crystal & space group & functional & remark & ΔH_f [eV per atom] \\
\hline
B4N2AsP & Pm & rSCAN & - & -0.2 \\
Al1 As5 B1 Ga3 & R3m, #160 & DFT-PBEsol & - & -0.1 \\
Al5 Nb1 Pt1 Ti1 & Pmm2, #25 & DFT-PBEsol & - & -0.5 \\
Ag2 Ge1 Se4 Si1 & Fmm2, #42 & DFT (r2SCAN) & - & -0.3 \\
Ge1 N4 Sc2 Zn1 & I-4, #82 & PET-OMAD-S (machine-learned potential) & - & -1.0 \\
Fe1 Pt1 Re1 & P3m1, #156 & PET-OMat-S (machine-learned potential) & not the ground state & 0.0 \\
Al1 Au1 Te4 Zn2 & I-42m, #121 & rVV10 & - & -0.3 \\
Pt3Cd & Pm-3m & OFR2 & - & -0.2 \\
Ag1 Sr1 & R-3m, #166 & vdW-DF-C09 & - & -0.2 \\
Ba3 Cd2 Mg3 Pd3 Zn1 & Cm, #8 & DFT (r2SCAN) & - & -0.4 \\
La1 Mo2 N1 Si2 & I4/mmm, #139 & r2SCAN+D3(BJ) & - & -0.7 \\
Ca2AgIn & P4/mmm & DFT (LDA) & - & -0.4 \\
As4 Cd2 Ge1 Sn1 & I-42m, #121 & DFT (r2SCAN) & - & -0.1 \\
Ag1 La1 O1 Se1 & P4/nmm, #129 & DFT (r2SCAN) & - & -2.2 \\
Mn1 Ni7 & Fm-3m, #225 & RPA@PBEsol & doubtful: it includes the strain energy of another functional's geometry & -0.1 \\
ordered CdS0.6Te0.4 & I-4m2, #119 & rev-vdW-DF2 & - & -0.6 \\
Cs3 Na4 Rb1 Se2 Te2 & I4mm, #107 & DFT-PBEsol & - & -1.1 \\
Au1 Ca1 In1 La1 & F-43m, #216 & DFT-PBEsol & - & -0.6 \\
Al4 As1 Bi2 Sb1 & I-4, #82 & MACE-MPA-0 (machine-learned potential) & - & -0.1 \\
YSc3Al2N6 & P2/m & r2SCAN+SOC & - & -1.7 \\
Cl6 K2 Rb1 Sc1 & R-3, #148 & DFT-PBEsol & - & -2.1 \\
As1 Ge1 Sb3 Si1 Zn2 & P1, #1 & hybrid DFT (HSE06) & - & -0.1 \\
Y2CuAl & Fm-3m & hybrid DFT (HSE06) & - & -0.4 \\
ordered PbSe0.2Te0.8 & R-3m, #166 & DFT-PBEsol & - & -0.4 \\